Calculated properties

cubic Mo in Im-3m, Cl_Mo + H_i defect complex, 108-site supercell, 2.20 Å apart, sharing no host neighbours, H beside 3 Mo by r2SCAN -> shortest H-Mo interatomic distance 1.84 Å